Computed values

crystal, case, functional, remark, result
amorphous GaZnO_x (Ga/Zn = 2/1), "Zn atom (bonded to 3 O and 1 H; to 4 O without the defect; 1.69 Å from the defect) at an O vacancy holding one H (charge +1; as H on metal; the missing O was bonded to 2 Ga and 1 Zn; nearest metals Zn at 1.7 Å, Ga at 1.8 Å, Ga at 3.1 Å, Ga at 3.3 Å and Ga at 3.3 Å)", DFT-r2SCAN, "such values missed their lab check; a learned potential made the glass; the sign means little, as η is near 1", QCC C_Q for Zn-67 12.2 MHz; quadrupolar asymmetry parameter ηQ 0.92
amorphous In-Zn oxide (In:Zn = 1:1), "Zn atom (bonded to 4 O at 1.98 to 2.08 Å), defect-free, quenched sample 5", HSE06 on r2SCAN geometries, "such values missed their lab check; a learned potential made the glass; the sign means little, as η is near 1", QCC C_Q for Zn-67 -16.1 MHz
amorphous Ga-Zn oxide (Ga:Zn = 1:2), "Zn atom (bonded to 4 O; 3.65 Å from the defect) at an O vacancy holding one H (charge +1; as H on metal; the missing O was bonded to 1 Ga and 2 Zn; nearest metals Ga at 1.8 Å, Zn at 1.9 Å, Zn at 2.4 Å, Zn at 3.3 Å and Zn at 3.4 Å)", HSE06 on r2SCAN geometries, "such values missed their lab check; a learned potential made the glass; the sign means little, as η is near 1", QCC C_Q for Zn-67 24.3 MHz
amorphous phase of In-Ga-Zn-O with 1:3:6 cation stoichiometry, "Zn atom (bonded to 5 O; to 6 O without the defect; 3.46 Å from the defect) at an O vacancy with one H 2.4 Å away (charge -1; as H on metal; the missing O was bonded to 2 In, 1 Ga and 1 Zn; the metals nearest to the vacant site are In at 1.7 Å, Ga at 1.9 Å, Zn at 2.3 Å, In at 2.6 Å and Zn at 3.4 Å)", DFT-r2SCAN, "such values missed their lab check; a learned potential made the glass; it may ionize in a larger cell; metals trap two of the electrons, and in HSE06 such forms are almost never as stable as charge +1", QCC C_Q for Zn-67 -18.3 MHz; quadrupolar asymmetry parameter ηQ 0.48
amorphous InZnO_x (In/Zn = 1/2), "Zn atom (with a share of the trapped electrons; neighbours O at 1.92 and 1.94 Å; nearest metal In at 2.69 Å; 1.75 Å from the defect) at an O vacancy (charge 0; the missing O was bonded to 1 In and 3 Zn; nearest metals Zn at 1.7 Å, In at 2.4 Å, Zn at 2.4 Å, Zn at 2.7 Å and Zn at 3.0 Å)", HSE06 on r2SCAN geometries, such values missed their lab check; a learned potential made the glass, QCC C_Q for Zn-67 44.8 MHz; quadrupolar asymmetry parameter ηQ 0.13
amorphous GaZnO_x (Ga/Zn = 1/5), "Zn atom (bonded to 4 O; to 5 O without the defect; 2.29 Å from the defect) at an O vacancy holding one H (charge +1; as H on metal; the missing O was bonded to 5 Zn; nearest metals Zn at 1.9 Å, Zn at 2.3 Å, Zn at 2.3 Å, Zn at 2.4 Å and Zn at 2.7 Å)", LAK on r2SCAN geometries, such values missed their lab check; a learned potential made the glass, QCC C_Q for Zn-67 -21.7 MHz
amorphous GaZnO_x (Ga/Zn = 1/1), "Zn atom (bonded to 5 O at 1.93 to 2.29 Å), pristine, quenched model 5", HSE06 on r2SCAN geometries, "such values missed their lab check; a learned potential made the glass; the sign means little, as η is near 1", QCC C_Q for Zn-67 -22.2 MHz
amorphous phase of In-Ga-Zn-O with 3:2:1 cation stoichiometry, "Zn atom (bonded to 4 O and 1 H; to 4 O without the defect; 1.82 Å from the defect) at interstitial H (charge -1; as H on metal; nearest metals Ga at 1.6 Å, Zn at 1.8 Å, Ga at 2.9 Å, Ga at 3.2 Å and In at 3.4 Å)", HSE06 on r2SCAN geometries, such values missed their lab check; a learned potential made the glass; usually not the lowest form at this charge, QCC C_Q for Zn-67 7.5 MHz
amorphous phase of In-Ga-Zn-O with 2:1:3 cation stoichiometry, "Zn atom (bonded to 4 O; 2.24 Å from the defect) at two interstitial H from a split H2 (charge 0; as one H on metal and a hydroxyl; the metals nearest to either H are Zn at 1.7 Å, Zn at 1.8 Å, Zn at 2.2 Å, In at 2.6 Å and In at 2.8 Å)", HSE06 on r2SCAN geometries, such values missed their lab check; a learned potential made the glass, QCC C_Q for Zn-67 15.5 MHz
amorphous In-Zn oxide (In:Zn = 1:5), "Zn atom (bonded to 4 O; 3.71 Å from the defect) at an O vacancy holding one H (charge +1; as H on metal; the missing O was bonded to 2 In and 2 Zn; nearest metals Zn at 1.9 Å, In at 2.2 Å, In at 2.4 Å, Zn at 2.7 Å and Zn at 3.6 Å)", DFT-r2SCAN, such values missed their lab check; a learned potential made the glass, QCC C_Q for Zn-67 -22.7 MHz; quadrupolar asymmetry parameter ηQ 0.23
amorphous InZnO_x (In/Zn = 2/1), "Zn atom (bonded to 4 O at 1.92 to 2.02 Å), pristine, quenched model 5", DFT-r2SCAN, such values missed their lab check; a learned potential made the glass, QCC C_Q for Zn-67 16.5 MHz; quadrupolar asymmetry parameter ηQ 0.85
amorphous InZnO_x (In/Zn = 1/3), "Zn atom (bonded to 4 O at 1.88 to 2.19 Å), pristine, quenched model 6", DFT-r2SCAN, such values missed their lab check; a learned potential made the glass, QCC C_Q for Zn-67 30.8 MHz; quadrupolar asymmetry parameter ηQ 0.52
amorphous In-Ga-Zn oxide (In:Ga:Zn = 1:1:2), "Zn atom (bonded to 3 O; to 4 O without the defect; 2.27 Å from the defect) at an O vacancy (charge +2; the missing O was bonded to 1 Ga and 3 Zn; nearest metals Zn at 2.2 Å, Zn at 2.3 Å, Zn at 2.3 Å, Ga at 2.7 Å and Zn at 3.2 Å)", DFT-r2SCAN, such values missed their lab check; a learned potential made the glass, QCC C_Q for Zn-67 49.4 MHz; quadrupolar asymmetry parameter ηQ 0.58
amorphous phase of In-Ga-Zn-O with 1:3:2 cation stoichiometry, "Zn atom (bonded to 4 O; 2.97 Å from the defect) at an O vacancy holding one H (charge +1; as H on metal; the missing O was bonded to 1 Ga and 3 Zn; nearest metals Zn at 1.9 Å, Zn at 1.9 Å, Ga at 2.4 Å, Zn at 3.0 Å and Ga at 3.4 Å)", HSE06 on r2SCAN geometries, such values missed their lab check; a learned potential made the glass, QCC C_Q for Zn-67 36.6 MHz
amorphous phase of In-Ga-Zn-O with 3:1:1 cation stoichiometry, "Zn atom (bonded to 4 O; 1.96 Å from the defect) at an O vacancy with one H 3.9 Å away (charge +1; as H on metal; the missing O was bonded to 1 In and 3 Zn; the metals nearest to the vacant site are Zn at 2.0 Å, Zn at 2.1 Å, Zn at 2.4 Å, In at 2.5 Å and In at 3.0 Å)", DFT-r2SCAN, such values missed their lab check; a learned potential made the glass, QCC C_Q for Zn-67 27.5 MHz; quadrupolar asymmetry parameter ηQ 0.44